DFT results

We ran r2SCAN+rVV10 on ZnIn₂SnO₆ (Ibca) and found that its density is 6.91 g/cm³, its ΔE vs. competing phases is 35 meV/atom and its cohesive energy is 4.59 eV per atom.